Formula	Symmetry	System	Functional	Remark	Result
Ge7C	P3m1	-	PET-OMat-S (machine-learned potential)	-	incompressibility 66 GPa
Ge2BiSbS5	#8	-	r2SCAN meta-GGA	doubtful: the cell and its end members may not have kept one structure	excess enthalpy over a mechanical mixture of Cm Ge2Bi2S5 and Cm Ge2Sb2S5 -1.532 meV/atom
Al4CdZnO8	#216	-	DFT-LDA	doubtful	direction-averaged hole mass mh (harmonic mean) 0.898 m_0
ordered W0.2Mo0.8(100) slab	#12	slab thickness = 19.4 Å	GGA-PBE	-	E_vac − EF 4.15 eV
NiPtV	#47	-	MACE-MPA-0 (machine-learned potential)	-	mean atomic volume 13.2 Å³ per atom
Zn2Mg2S3Se(11-20) slab	#156	slab thickness = 7.9 Å	WC	-	VBM depth below vacuum 6.12 eV
SnSi6Ge7	#5	-	PET-OMat-S (machine-learned potential)	-	Voigt–Reuss–Hill shear modulus 48.78 GPa; modulus of elasticity (Hill average) 117.9 GPa
Mg3ZnO4	P4/mmm	Cu substituting for Zn, 1 in 4	GGA-PBE	-	unit cell dimension a 3.024 Å; unit-cell parameter c 8.517 Å; ⟨d⟩ from the doped site to its 6 NNs 2.146 Å; change in average atomic volume -0.103 %